Crystal & System & Functional & Remark & Result \\
\hline
clean Mo(110) & band of the C-C stretch of CH2 bonded to C and two Mo (mixed with the wag of CH2 bonded to C and two Mo; one mode per cell) at the reacting site after the step Et* → CH2=CH2* + H* (earlier: Et is adsorbed alone), 1.1 nm² cell & DFT (PBEsol) & the product may have lower forms & mean length of the stretching bonds 1.499 Å \\
amorphous InGaZnO$_4$ slab bearing 6.9 OH per square nanometer of surface & band of the symmetric C-H stretch of CH3 bonded to C (one mode per cell) at the reacting site before the step O-H* + O-ZnEt* → (O)2Zn* + C2H6 (earlier: ZnEt2 binds at O-H and loses Et as C2H6), 1.2 nm² cell & rev-vdW-DF2 & one small patch, and a learned potential made the glass & mean length of the stretching bonds 1.104 Å \\
α-cristobalite SiO2(101) with 4.9 single silanols per nm² & band of the Si-O stretch of OH bonded to Si (mixed with the motion of the slab's own bonds; 4 modes per cell) at the reacting site after the step In-O-H* + HfCl4 → In-O-HfCl3* + HCl (earlier: InMe3 binds at O-H and loses Me as CH4, then H2O replaces the grafted group's Me with OH, releasing CH4 (twice)), 1.6 nm² cell & r2SCAN+rVV10 & the product may have lower forms & mean length of the stretching bonds 1.616 Å; Cartesian force constant between the bond's two atoms (along the bond) 28.6 eV/Å²; share of the named motion in the band 78 % \\
hydroxylated α-Al$_2$O$_3$(0001) surface with 15.3 bridging OH groups per nm² & band of the symmetric C-H stretch of CH3 bonded to Al (2 modes per cell) at the reacting site after the step O-SiMe3* + AlMe3 → O-AlMe2* + SiMe4 (earlier: SiMe3(NMe2) binds at O-H and loses NMe2 as HNMe2), 1.4 nm² cell & DFT (PBEsol) & the product may have lower forms & mean length of the stretching bonds 1.107 Å \\
β-Si$_3$N$_4$(0001) with 6.0 OH/nm² and 6.0 NH/nm² & band of the N-H stretch of hydrogen-bonded NH bonded to two Si (one mode per cell) at the reacting site after the step O-H* + HfCl4 → O-HfCl3* + HCl, 1.5 nm² cell & DFT (PBEsol) & the product may have lower forms & mean length of the stretching bonds 1.028 Å \\
H-terminated Si(100)-(2×1) (one H per dimer atom) & band of the C-C stretch of CH3 bonded to C (mixed with the rock of CH3 bonded to C; the higher in wavenumber of 2 such; one mode per cell) at the reacting site after the step Si-H* + Ru(EtCp)(dmpd) → Si-Ru(EtCp)* + Hdmpd (dmpd = 2,4-dimethylpentadienyl), 1.2 nm² cell & DFT (PBEsol) & the product may have lower forms & mean length of the stretching bonds 1.519 Å \\
clean Ir(111) & band of the antisymmetric Ir-O stretch of O bonded to three Ir (2 modes per cell) at the reacting site after the step OH* → O* + H* (earlier: OH is adsorbed alone), 1.0 nm² cell & DFT (PBEsol) & the product may have lower forms & mean length of the stretching bonds 2.042 Å \\
hydroxylated m-HfO$_2$($\bar{1}$11) surface (OH coverage: 2.3 nm⁻² terminal, 2.3 nm⁻² bridging) & band of the antisymmetric Ti-Cl stretch of Cl bonded to Hf and Ti (mixed with the antisymmetric Hf-O stretch of OH bonded to two Hf; one mode per cell) at the reacting site after the step O-H* + TiCl4 → O-TiCl3* + HCl, 1.3 nm² cell & DFT (PBEsol) & the product may have lower forms & mean length of the stretching bonds 2.322 Å \\